First-principles data

LiAcTiO4 (P4/nmm) by r²SCAN → calculated band gap 2.8 eV